Computed values

formula  case  method  remark  log10 of the uptake rate on O-covered Ru over that on SiO2 (250 °C)  log10 of the uptake rate on O-covered Ru over that on SiO2 (400 °C)  log10 of the uptake rate on O-covered Ru over that on SiO2 (550 °C)
Ru(0001), with a quarter layer of O in hcp hollows (2×2) versus amorphous SiO2 with 4.1 OH per nm²  initial uptake of MoOCl4 with no inhibitor, under 10 Pa of precursor  transition-state theory on rev-vdW-DF2//r2SCAN+rVV10 (no better than guessing on published processes)  this method missed its lab check on sticking probabilities; first steps on ideal surfaces, not a film's selectivity; one patch of a glass that a learned potential made; the slab has a lower form; this approach missed its lab check on selectivity; uptake on O-covered Ru may be too high  2.3  2.9  3.2